{"compound": "tetragonal Zr₄PdAg", "space_group": "P4/mmm, tetragonal", "method": "MS-B86bl", "density of electronic states g(E) within roughly 0.4 eV on either side of the Fermi level [states/eV per atom]": 0.630}
{"compound": "LuLi3Ag2", "space_group": "C2/m", "method": "r2SCAN+D3(BJ)+SOC", "density of electronic states g(E) within roughly 0.4 eV on either side of the Fermi level [states/eV per atom]": 0.496}
{"compound": "Th2Zn17-type Y₂Fe₁₇", "system": "neutral yttrium vacancy defect, 38-atom cell", "method": "PBEsol", "density of electronic states g(E) within roughly 0.4 eV on either side of the Fermi level [states/eV per atom]": 1.303, "spin polarisation in the vicinity of the Fermi level [%]": 1.33, "net spin magnetization integrated over the cell [Bohr magnetons]": 64.28, "largest single-site spin moment (m_max) [Bohr magnetons]": 2.542}
{"compound": "full-Heusler MnCo₂Ge", "method": "r2SCAN", "density of electronic states g(E) within roughly 0.4 eV on either side of the Fermi level [states/eV per atom]": 0.385, "largest single-site spin moment (m_max) [Bohr magnetons]": 3.242, "lab value": "ordered moment = 3.6 μB (L21, for Mn)"}
{"compound": "mitrofanovite Pt₃Te₄", "system": "yttrium-on-platinum substitution (next to 6 Te), 1 in 21", "method": "v2-sregTM", "density of electronic states g(E) within roughly 0.4 eV on either side of the Fermi level [states/eV per atom]": 0.390}
{"compound": "Nb6RuAu", "space_group": "Pm-3", "system": "Cu substituting for Ru, 1 in 4", "method": "r2SCAN", "density of electronic states g(E) within roughly 0.4 eV on either side of the Fermi level [states/eV per atom]": 0.873}
{"compound": "hexagonal Zr₅AlSb₃", "space_group": "P6₃/mcm, hexagonal", "method": "r2SCAN-L", "density of electronic states g(E) within roughly 0.4 eV on either side of the Fermi level [states/eV per atom]": 0.472}
{"compound": "cubic MgLaCuGa", "space_group": "F-43m, cubic", "system": "cadmium-on-magnesium substitution, 1 in 8", "method": "r2SCAN", "density of electronic states g(E) within roughly 0.4 eV on either side of the Fermi level [states/eV per atom]": 0.404}